At the B3PW91 level, SrSnSb2O8 in C2/m shows a calculated direct band gap of 3.666 eV.

At the HSE06@PBE level, B2PAs in P3m1 ((0001) plane strained biaxially by +2.4%, remaining dimensions unchanged) shows a calculated direct band gap of 2.811 eV.

At the PBE0 level, Si2HCl5 in P2_1/c (ε_[001] = +1.2%, uniaxial) shows a calculated direct band gap of 6.922 eV.

At the DD-r²SCANH level, InVO4-III (+1% biaxial strain parallel to (001)) shows a calculated direct band gap of 6.054 eV.

At the DD-RSH-CAM level, C6H6I2N2O in P-1 shows a calculated direct band gap of 4.227 eV.

According to BEEF-vdW, BeCd3TeS3 in Amm2 has a calculated direct band gap of 1.042 eV.

According to GW (G0W0 from r²SCAN), MgBe3Se4 in P-43m has a calculated direct band gap of 4.174 eV.

According to LDA, MgCdHg2S4 in P3m1 has a calculated direct band gap of 0.224 eV.

At the DD-r²SCANH level, C3I3N3 in R-3c (pressure: 4.5 GPa) shows a calculated direct band gap of 3.699 eV.

According to r2SCAN, HfZr3S6Se2 in R-3m has a calculated direct band gap of 0.547 eV.

At the HSE06+D3 level, SbCl5 in P6_3/mmc (pressure: 0.5 GPa) shows a calculated direct band gap of 3.051 eV.

According to revTPSS, ordered Ga0.5Al0.5Sb in R3m has a calculated direct band gap of 0.591 eV.